Within Boltzmann equation in r2SCAN+rVV10, AgMgInTe$_{3}$ (Cm, no. 8) is found to have a fraction of the phonon thermal conductivity carried by interband tunneling at 300 K (r2SCAN BTE) of 3.24 %, a r2SCAN Boltzmann-transport lattice thermal conductivity anisotropy (highest/lowest direction) at 300 K of 1.25, a lowest directional κ$_{L}$ at 300 K (r2SCAN, phonon BTE) of 1.59 W m-1 K-1, a mean relative phonon linewidth at 300 K (BTE, r2SCAN) of 3.08 % and an average lattice thermal conductivity at 300 K (r2SCAN+rVV10) of 1.75 W m-1 K-1.
Li$_{7}$TaO$_{6}$ (R3, no. 146) was studied in Boltzmann equation in r2SCAN, where its fraction of the phonon thermal conductivity carried by interband tunneling at 300 K (r2SCAN BTE) equals 19.45 %, its lattice thermal conductivity anisotropy κ$_{max}$/κ$_{min}$ at 300 K (r2SCAN) equals 1.38, its lowest directional κ$_{L}$ at 300 K (r2SCAN) equals 3.36 W m-1 K-1, its mean phonon Γ/ω (r2SCAN, 300 K) equals 4.4 % and its Tr(κ$_{L}$)/3 at 300 K from DFT (r2SCAN) and the Boltzmann transport equation equals 3.79 W m-1 K-1.